Formula; Space group; Functional; Remark; Result
CrFe3; Cmmm; r²SCAN; -; "unscreened plasma energy of free electrons 5.19 eV; least unscreened plasma energy over polarisations 4.33 eV; lowest plasmon 7.36 eV; plasmonic quality −ε1/ε2 at 633 nm 0.04; sunlight absorbed by an opaque piece 37 %; daylight through a 10 nm film 18 %"
AgSbS₃; R3̄, rhombohedral; HSE; -; "computed least direct gap 1.05 eV; computed band gap with spin-orbit coupling 0.98 eV; computed least direct gap with spin-orbit coupling 1.03 eV"
RbLi₂AcI₆; R3̄, rhombohedral; r2SCAN+rVV10; -; "mean Bader charge (Rb) 0.85 e; mean Bader charge (Li) 0.91 e; mean Bader charge (Ac) 2.06 e; mean Bader charge (I) -0.79 e"
Sc₂PtCu₂AuAl₂; P4̄m2, tetragonal; r²SCAN; -; "interband ε2 (3 eV) 8.1; interband ε2 (5 eV) 8.9"
Cu₂ZnSnSe₂S₂; Fmm2, orthorhombic; HSE; -; "computed least direct gap 0.83 eV; computed band gap with spin-orbit coupling 0.81 eV; computed least direct gap with spin-orbit coupling 0.81 eV"
Pt₄GaGe; P4/mmm, tetragonal; r²SCAN; -; "mean Bader basin volume (Pt) 19.5 Å³; mean Bader basin volume (Ga) 9.7 Å³; mean Bader basin volume (Ge) 10.7 Å³"
MoNi₂Pt; Pnma, orthorhombic; r²SCAN; -; "colour CIELAB (L*) 85; colour CIELAB (a*) 0.00; colour CIELAB (b*) 0.00; colour CIELAB (C*) 0.00"
CsVO(PO4); P212121; r2SCAN+U; -; "nearest neighbours (P–O) 1.52 Å; nearest neighbours (V–O) 1.60 Å; nearest neighbours (Cs–O) 3.08 Å"
DyCu₂Si₂; I4/mmm, tetragonal; r²SCAN; -; "mean Bader charge (Dy) 1.60 e; mean Bader charge (Cu) -0.32 e; mean Bader charge (Si) -0.48 e"
Nd₃TaO₇; C222₁, orthorhombic; HSE; 4f levels left out; computed band gap 5.1 eV
YScO₂S; P4mm, tetragonal; r²SCAN; -; "field gradient Vzz (O) 0.84 ×10²¹ V/m²; field gradient's asymmetry (O) 0.46; quadrupole coupling size (O) 0.522 MHz; highest NQR line (O) 0.151 MHz; field gradient Vzz (S) -0.64 ×10²¹ V/m²; field gradient's asymmetry (S) 0.00"
Y5Au2Si2; Cmce; r²SCAN; -; "width of hyperbolic range 0.00 eV; mean interband ε2 from 800 to 2500 nm 33"
Nb₂FeRu₅B₂; P4/mbm, tetragonal; r²SCAN; -; "plasma frequency 3.15 eV; rms Fermi velocity 3.37 ×10⁵ m/s; resistivity times mean free path 17.8 ×10⁻¹⁶ Ω m²; lowest plasma frequency 2.19 eV; highest plasma frequency 4.48 eV; resistivity times mean free path along best axis 9.63 ×10⁻¹⁶ Ω m²"
LaNiCu; Pmma, orthorhombic; r²SCAN; -; "elastic constant (C11) 112 GPa; elastic constant (C12) 56.6 GPa; elastic constant (C13) 92.9 GPa; elastic constant (C22) 93.2 GPa; elastic constant (C23) 59.3 GPa; elastic constant (C33) 116 GPa"
Ba₂CuWO₆; I4/mmm, tetragonal; r2SCAN+U; -; magnetic moment 0.0 μB per atom
Ti4MoCo5; P4/mmm; r²SCAN; -; "electrons per atom (filled shells, Ti 3d) 2.9; band centre from the Fermi level (filled shells, Ti 3d) -2.36 eV; electrons per atom (filled shells, Mo 4d) 5.4; band centre from the Fermi level (filled shells, Mo 4d) -2.88 eV; electrons per atom (filled shells, Co 3d) 7.7; band centre from the Fermi level (filled shells, Co 3d) -2.77 eV"
Ba₃Si₂B₆O₁₆; P1̄, triclinic; r²SCAN; -; "electrons per atom (filled shells, Ba 5p) 5.9; band centre from the valence band top (filled shells, Ba 5p) -10.20 eV; electrons per atom (filled shells, Si 3p) 1.0; band centre from the valence band top (filled shells, Si 3p) -5.13 eV; electrons per atom (filled shells, B 2p) 1.1; band centre from the valence band top (filled shells, B 2p) -5.40 eV"
CuPdSe; C2/m, monoclinic; r²SCAN; metallic, and in good metals electrons carry most of the heat; "bulk over shear modulus 4.13; longitudinal sound speed 3.94 km/s; transverse sound speed 1.69 km/s; mean sound speed 1.91 km/s; Debye temperature 224 K; minimum lattice thermal conductivity 0.63 W/(m K)"
Mg5Pd2AuIn2; P4/mbm; r²SCAN; -; "interband ε2 (3 eV) 5.7; interband ε2 (5 eV) 2.7"
Bi₄VTe₇; P3̄m1, trigonal; r2SCAN+rVV10; -; "field gradient Vzz (V) 1.06 ×10²¹ V/m²; field gradient's asymmetry (V) 0.00; quadrupole coupling size (V) 1.33 MHz; highest NQR line (V) 0.285 MHz"
Rh₄CuZn₅; P4/mmm, tetragonal; r²SCAN; -; "field gradient Vzz (Cu) -4.11 ×10²¹ V/m²; field gradient's asymmetry (Cu) 0.00; quadrupole coupling size (Cu) 21.9 MHz; highest NQR line (Cu) 10.9 MHz"
AgMnSeF2; P4/mmm; r²SCAN; -; formation energy -1.7 eV per atom
Sr4BiAs2; I-42d; r2SCAN+rVV10; -; "field gradient Vzz (Sr) -2.74 ×10²¹ V/m²; field gradient's asymmetry (Sr) 0.78; quadrupole coupling size (Sr) 20.2 MHz; highest NQR line (Sr) 3.19 MHz; field gradient Vzz (Bi) 10.7 ×10²¹ V/m²; field gradient's asymmetry (Bi) 0.00"
Tl₃NbO₄; Imm2, orthorhombic; r2SCAN shifted to the HSE06 gap; -; "onset of direct absorption at 1 per μm 3.82 eV; computed onset above band gap 0.47 eV; onset of direct absorption at 10 per μm 3.92 eV; direct absorption at 589 nm 0.00 per μm; efficiency of an ideal solar cell 0.5 μm thick by direct absorption 0.2 %"
SrCaMgCl₆; P3̄1c, trigonal; r2SCAN+rVV10; -; computed least direct gap 6.16 eV
SnNb₂Te₄; P2₁/c, monoclinic; r2SCAN+rVV10; -; "mean Bader charge (Sn) 0.09 e; mean Bader charge (Nb) 1.07 e; mean Bader charge (Te) -0.56 e"
inverse perovskite Sm₃InN; -; r²SCAN; -; "electrons per atom (filled shells, N 2p) 4.0; band centre from the Fermi level (filled shells, N 2p) -3.46 eV"
Co3SnN; Fd-3m; r²SCAN; -; "reflectance (450 nm) 50 %; reflectance (550 nm) 51 %; reflectance (633 nm) 52 %; reflectance (650 nm) 52 %"
TlCdZrF₇; Cmcm, orthorhombic; r²SCAN; -; volume 16 Å³ per atom
MnFeGe; Pnma; r²SCAN; -; "magnetisation 1.58 T; spin polarisation at Fermi level -8 %"
Sc₄Co₃Au; P4/mmm, tetragonal; r²SCAN; -; "log moment slope with log volume 1.41; hydrostatic bulk modulus 104 GPa"
YMg₅; P4/mmm, tetragonal; r²SCAN; -; volume 24 Å³ per atom